monoclinic zirconium oxide in P21/c, monoclinic, Al–La defect pair (Al_Zr–La_Zr), charge -1, spin 1/2, about C1 symmetry, nucleus: O with 1 O at 2.12 Å and 3 Zr at 2.13 to 2.17 Å, 2.12 Å from the atom with the most spin / r2SCAN on HSE06 geometries (remark: this charge is never the stable one) / quadrupole coupling eQVzz/h of ¹⁷O: -6.12 MHz / net spin on the atom (in its Voronoi cell): 0.456 electrons
monoclinic hafnium dioxide, Zr–Cu defect pair (Zr_Hf–Cu_i), charge +2, spin 1/2, about C1 symmetry, nucleus: O with 1 Cu at 1.91 Å, 2 Hf at 2.15 to 2.18 Å and 1 Zr at 2.23 Å, 1.91 Å from the atom with the most spin / HSE06 (remark: the sign means little, as η is near 1) / quadrupole coupling eQVzz/h of ¹⁷O: -3.25 MHz / field-gradient asymmetry η: 0.91
rutile (titania), Al–Ga defect pair (Al_Ti–Ga_Ti), charge -1, spin 1/2, about C1 symmetry, nucleus: O with 2 Ti at 1.89 to 1.99 Å and 1 Al at 1.94 Å, 2.69 Å from the atom with the most spin, mean of 2 alike / DD-PBE0 on HSE06 geometries (remark: this charge is never the stable one; the sign means little, as η is near 1) / quadrupole coupling eQVzz/h of ¹⁷O: -1.79 MHz
HfSiO4 in I41/amd, Si on Hf's site next to Y on Hf's site, charge 0, spin 1/2, about Cs symmetry, nucleus: O with 1 Si at 1.61 Å and 2 Hf at 2.12 to 2.27 Å, 2.7 Å from the atom with the most spin, mean of 2 alike / HSE06 (remark: a lower, rearranged state exists; the sign means little, as η is near 1) / quadrupole coupling eQVzz/h of ¹⁷O: 2.73 MHz / field-gradient asymmetry η: 0.97
θ-aluminium oxide, N–vacancy defect pair (N_O–v_Al), charge 0, spin 1, on the Al site with 4 O at a mean 1.77 Å and the O site with 3 Al at a mean 1.83 Å, about Cs symmetry, nucleus: O with 3 Al at 1.76 to 1.89 Å, 2.35 Å from the atom with the most spin, mean of 2 alike / r2SCAN on HSE06 geometries / quadrupole coupling eQVzz/h of ¹⁷O: 2.82 MHz / net spin on the atom (in its Voronoi cell): 0.060 electrons
cubic yttrium(III) oxide in Ia-3, cubic, Y-site Si, charge 0, spin 1/2, on the Y site with 6 O at a mean 2.28 Å, about C1 symmetry, nucleus: O with 4 Y at 2.21 to 2.31 Å, 2.31 Å from the atom with the most spin / r2SCAN on HSE06 geometries (remark: this charge is never the stable one) / quadrupole coupling eQVzz/h of ¹⁷O: -0.97 MHz / net spin on the atom (in its Voronoi cell): 0.039 electrons
ordered Hf0.5Zr0.5O2 in Pc, monoclinic, Hf-site Rh, polar orthorhombic phase, Hf and Zr in alternate (001) planes, charge -2, spin 1/2, about C1 symmetry, nucleus: O with 2 Zr at 2.05 to 2.17 Å and 1 Hf at 2.09 Å, 2.64 Å from the atom with the most spin / r2SCAN on HSE06 geometries (remark: the sign means little, as η is near 1) / quadrupole coupling eQVzz/h of ¹⁷O: 1.42 MHz
zircon-type ZrSiO4, F–N defect pair (F_O–N_O), charge -1, spin 1/2, about Cs symmetry, nucleus: O with 1 Si at 1.61 Å and 2 Zr at 2.15 to 2.18 Å, 2.15 Å from the atom with the most spin / HSE06 (remark: this charge is never the stable one; the sign means little, as η is near 1) / quadrupole coupling eQVzz/h of ¹⁷O: -2.83 MHz / field-gradient asymmetry η: 0.93
rutile germanium oxide in P42/mnm, tetragonal, Ge-site Mo, charge 0, spin 1, about D2h symmetry, nucleus: O with 3 Ge at 1.88 to 1.91 Å, 3.93 Å from the atom with the most spin, mean of 8 alike / r2SCAN on HSE06 geometries / quadrupole coupling eQVzz/h of ¹⁷O: 7.81 MHz / net spin on the atom (in its Voronoi cell): 0.001 electrons
tetragonal strontium titanium oxide in I4/mcm, tetragonal, Ti-site Ag, charge -2, spin 1/2, about Ci symmetry, nucleus: O with 1 Ti at 1.84 Å, 1 Ag at 2.07 Å and 4 Sr at 2.61 to 2.94 Å, 2.07 Å from the atom with the most spin, mean of 2 alike / r2SCAN on HSE06 geometries (remark: some of the distortion may be the host's own) / quadrupole coupling eQVzz/h of ¹⁷O: -3.33 MHz / net spin on the atom (in its Voronoi cell): 0.123 electrons
4H-carborundum, O–Sc defect pair (O_C–Sc_Si), 4H polytype, charge 0, spin 1/2, on the hexagonal site of C and the quasi-cubic site of Si, about C1 symmetry, nucleus: O with 2 Si at 1.73 Å and 1 Sc at 2.05 Å, part of the defect, 2.54 Å from the atom with the most spin / r2SCAN on HSE06 geometries / quadrupole coupling eQVzz/h of ¹⁷O: -5.30 MHz / net spin on the atom (in its Voronoi cell): 0.103 electrons
bixbyite indium sesquioxide in Ia-3, cubic, In-site Rh, charge +2, spin 1, on the In site with 6 O at a mean 2.18 Å, about Ci symmetry, nucleus: O with 4 In at 2.10 to 2.29 Å, 3.99 Å from the atom with the most spin, mean of 2 alike / r2SCAN on HSE06 geometries / quadrupole coupling eQVzz/h of ¹⁷O: -1.50 MHz / net spin on the atom (in its Voronoi cell): 0.039 electrons
periclase (magnesia), Mg-site Os, charge +1, spin 1/2, about D4h symmetry, nucleus: O with 1 Os at 2.07 Å and 5 Mg at 2.13 to 2.16 Å, 2.07 Å from the atom with the most spin, mean of 4 alike / r2SCAN on HSE06 geometries / quadrupole coupling eQVzz/h of ¹⁷O: -3.84 MHz / net spin on the atom (in its Voronoi cell): 0.058 electrons
β-gallia in C2/m, monoclinic, Be–In defect pair (Be_Ga–In_Ga), charge 0, spin 1/2, on the Ga site with 4 O at a mean 1.84 Å and the Ga site with 6 O at a mean 2.00 Å, about C1 symmetry, nucleus: O with 1 Be at 1.61 Å and 2 Ga at 1.83 to 1.94 Å, 2.55 Å from the atom with the most spin / r2SCAN on HSE06 geometries / quadrupole coupling eQVzz/h of ¹⁷O: 4.43 MHz / net spin on the atom (in its Voronoi cell): 0.091 electrons
alpha-quartz SiO2 in P3221, interstitial K, charge 0, spin 1/2, about C1 symmetry, nucleus: O with 2 Si at 1.59 to 1.72 Å and 1 K at 2.46 Å, 1.72 Å from the atom with the most spin / r2SCAN on HSE06 geometries (remark: this charge is never the stable one) / quadrupole coupling eQVzz/h of ¹⁷O: -5.67 MHz / net spin on the atom (in its Voronoi cell): 0.020 electrons
hexagonal lanthanum(III) oxide, Hf–H defect pair (Hf_La–H_i), charge -1, spin 1/2, about Cs symmetry, nucleus: O with 4 La at 2.32 to 2.41 Å, 2.41 Å from the atom with the most spin, mean of 2 alike / r2SCAN on HSE06 geometries (remark: a lower, rearranged state exists; the cell is far too small for this state) / quadrupole coupling eQVzz/h of ¹⁷O: 0.91 MHz / net spin on the atom (in its Voronoi cell): 0.075 electrons